First-principles data

Q: What does r2SCAN+rVV10 give for Rb4MoO4(O2) (No. 1)?
A: The mean atomic volume is 22.2 Å^3/atom.

Q: What does DD-RSH-CAM with spin-orbit coupling give for zinc-blende CdTe (F-43m)?
A: The calculated bandgap difference (lowest direct − fundamental, DD-RSH-CAM) is 0.00 eV.